DFT results

We ran AM05 on Ca₂ZnSn (space group #225) and found that its calculated energy band gap is 0.0 eV.
When CaSeF (space group C2/m) is calculated with HSEsol+SOC, the calculated energy band gap is 3.2 eV.
We ran HSE06 on Ca₂Sc₂O₅ (space group #12) and found that its calculated energy band gap is 5.1 eV.
We ran r2SCAN+D3(BJ) on Mo2SSe3 (space group P3m1) (+1.5% biaxial strain in the (0001) plane) and found that its calculated energy band gap is 0.6 eV.
When barium stannate (BaSnO₃) (space group #148) (at 20 GPa) is calculated with HSE06, the calculated energy band gap is 4.9 eV. As measured, BaSnO3 (cubic perovskite, Pm-3m) at ambient pressure has a band gap of 2.99 eV (single crystal, 297 K, indirect, optical transmission).
When Sc₂H₂FBr₃ (space group #156) is calculated with HSE06+D3, the calculated energy band gap is 4.0 eV.
We ran HSE06 on Sn4PbAs2 (space group P1) and found that its calculated energy band gap is 0.0 eV.
When ZnRhSi₂ (space group #129) (+4.5% uniaxial strain along [010], other dimensions held) is calculated with HSE06, the calculated energy band gap is 0.0 eV.
When Pb₆SSeTe₄ (space group #8) is calculated with optB88-vdW, the calculated energy band gap is 0.7 eV.
We ran HSE06 on BaSr₂MgBi₂O (space group #107) and found that its calculated energy band gap is 0.4 eV.
We ran HSEsol on CSi₃ (space group #59) and found that its calculated energy band gap is 0.0 eV.
We ran LAK on WFe₂AuN (space group #123) (remark: not the ground state) and found that its calculated energy band gap is 0.0 eV.
When NaB6C (space group Amm2) (+1% biaxial strain in the (001) plane) is calculated with DD-r2SCANH (remark: doubtful: the k-points may have missed a band edge, or a crossing of bands), the calculated energy band gap is 2.6 eV.
When Rb₂CsNbO₄ (space group #121) (+4.5% shear strain between [001] and [100]) is calculated with PBEsol, the calculated energy band gap is 3.5 eV.
When CdGaBiSe (space group #160) is calculated with HSE06, the calculated energy band gap is 0.0 eV.
We ran HISS+SOC on La2Cu2AlInGa4 (space group Pmm2) (on the lattice of La2Au2AlInGa4) and found that its calculated energy band gap is 0.0 eV.
When Ti₂ReSSe₅ (space group #8) (on the lattice of Mo2ReSSe5) is calculated with HSE06+D3(BJ), the calculated energy band gap is 0.0 eV.
When Sc₈AlInBi₂N₄ (space group #44) (+1% biaxial strain in the (001) plane) is calculated with PBEsol, the calculated energy band gap is 0.0 eV.
We ran WC on Ta₂Pd₄Hg₃ (space group #12) and found that its calculated energy band gap is 0.0 eV.
We ran PBEsol on BaSrAg₂PSb (space group #44) (on the lattice of BaSrAg2AsSb) and found that its calculated energy band gap is 0.0 eV.
When HfNi₆Ge₆ (space group #191) (+1.5% biaxial strain in the (0001) plane, other dimensions held) is calculated with HSE12s+SOC, the calculated energy band gap is 0.0 eV.
When HfZrTaS6 (space group P3m1) (at 1 GPa) is calculated with HSE06+D3(BJ), the calculated energy band gap is 0.0 eV.
We ran HSE06 on CuNi₄Al₅ (space group #156) (at 2 GPa) and found that its calculated energy band gap is 0.0 eV.
When cesium fluoride (CsF) (space group #225) (on the lattice of TlF) is calculated with SCAN, the calculated energy band gap is 5.7 eV. As measured, unstrained CsF (rocksalt, Fm-3m) has a band gap of 9.9 eV.